First-principles data

## ilmenite-type calcium metastannate
r2SCAN results
mean linear thermal expansion (100 K): 2.2 ppm/K
mean linear thermal expansion (200 K): 5.2 ppm/K
mean linear thermal expansion (300 K): 6.8 ppm/K
mean linear thermal expansion (400 K): 7.6 ppm/K
mean linear thermal expansion (500 K): 8.1 ppm/K
mean linear thermal expansion (700 K): 8.5 ppm/K